Calculated properties

Q: What does r2SCAN ΔSCF on r2SCAN+rVV10 geometries give for a surface F atom (bonded to 2 Hf; 0.2 Å below the adsorbate-free surface's top heavy atom) beside intact adsorbed ZrCp(NMe2)3 on fluorinated m-HfO2(-111) slab with 18.3 F atoms per nm² of surface (at a coverage of 0.76/nm²) (remark: its lab check passed, but had no case like this; the surface is metastable, as it has a lower form; partly dissociated, with a bond stretched by over 18%; a bond of the surface opens)?
A: The BE(F 1s) relative to E_vac of the surface prior to adsorption (single-line experimental calibration) is 692.58 eV.